Calculated properties

DFT (PBEsol) run on TiCoCuAl (space group P4mm, tetragonal) finished: formation energy = -0.37 eV/atom
DFT (PBEsol) run on beta-TiCl3, Zr atom occupying a Ti lattice site (Zr_Ti), 25% Zr finished: density of states within about 0.4 eV of the Fermi level = 0.471 states/eV per atom
revPBE run on B8N7P (space group Pm, monoclinic), Si atom occupying a B lattice site (Si_B) (site 6 of 8), 12.5% Si finished: density of states within about 0.4 eV of the Fermi level = 0.087 states/eV per atom
SevenNet-0 (machine-learned potential) run on Rh3Co2Ru7 (space group P-62m, hexagonal) finished: volume = 13.6 Å³/atom
PBE+D3(BJ) run on Hf4Se7Te (space group Pm, monoclinic), S atom occupying a Se lattice site (S_Se) (site 4 of 7), 1 in 14 finished: lattice constant a = 6.456 Å, lattice constant b = 3.718 Å, lattice constant c = 12.36 Å, mean distance from the doped site to its 3 nearest neighbours = 2.543 Å, change in volume per atom = -0.563 %
PET-MAD-S 1.6+D3(BJ) (machine-learned potential) run on ZrSn2PtSe8 (space group P2/m, monoclinic) finished: formation energy = -0.68 eV/atom
DFT (PBEsol) run on Ge (space group P-3m1, trigonal), substitutional Al (Al_Ge), 1 in 36 finished: lattice constant a = 4.005 Å, lattice constant c = 6.603 Å, mean distance from the doped site to its 4 nearest neighbours = 2.458 Å, change in volume per atom = -0.602 %
WC run on Sc2GaN3 (space group I4/mmm, tetragonal) finished: hole mass (harmonic mean over directions) = 0.336 m_e
MACE-MPA-0 (machine-learned potential) run on Cs2CoS2 (space group Ibam, orthorhombic) (remark: doubtful: it relaxed to a cell whose proportions differ from the given one's by over 8%) finished: formation energy = -0.77 eV/atom
DFT-LDA run on Mg14MoGa (space group Amm2, orthorhombic), neutral H at an interstitial site (H_i), 32-atom cell finished: density of states within about 0.4 eV of the Fermi level = 0.469 states/eV per atom
r²SCAN+rVV10 run on In3AlGaP5 (space group Cm), (010) surface, 6.0 Å film finished: ionization energy = 5.59 eV
DFT (PBEsol) run on CdZnSSe (space group P3m1, trigonal), P atom occupying a S lattice site (P_S), 1 in 9 finished: lattice constant a = 4.038 Å, lattice constant c = 6.681 Å, mean distance from the doped site to its 4 nearest neighbours = 2.423 Å, change in volume per atom = 0.003 %